Calculated properties

* MgAg9Ga2 (space group P4/mmm): r²SCAN energy of formation -0.03 eV per atom
* As1 Ir1 Sb1 (space group P2_1/c): r²SCAN energy of formation -0.52 eV per atom
* Al6 Ca1 Ga2 (space group P4/mmm): r²SCAN energy of formation -0.18 eV per atom
* In1 S2 Se3 Y6 (space group C2/m): r²SCAN energy of formation -1.83 eV per atom
* Cl6 Li2 Na1 Ti1 (space group P1): r2SCAN+U energy of formation -1.99 eV per atom
* Zr3Pd2Zn7 (space group R-3m): r²SCAN energy of formation -0.41 eV per atom
* Ge13 Os4 Pr3 (space group Pm-3n): r²SCAN energy of formation -0.31 eV per atom
* Ga3 Ta2 (space group C2/m): r²SCAN energy of formation -0.18 eV per atom
* Au2 Ba6 Ni1 Pd1 (space group R3): r²SCAN energy of formation -0.39 eV per atom
* In1 Sn1 Sr1 (space group P-6m2): r²SCAN energy of formation -0.54 eV per atom
* Br5 Cs2 I1 Th1 (space group I4mm): r2SCAN+rVV10 energy of formation -2.00 eV per atom
* Ge11 P3 Si18 (space group P1): r²SCAN energy of formation 0.05 eV per atom
* Cr14 Mn1 V1 (space group Cmmm): r²SCAN energy of formation -0.01 eV per atom
* SrCaRh2Si2 (space group P4mm): r²SCAN energy of formation -0.86 eV per atom
* Cu3 Pd8 (space group C2/m): r²SCAN energy of formation -0.06 eV per atom
* Co3 N5 Sr3 (space group P-1): r²SCAN energy of formation -0.44 eV per atom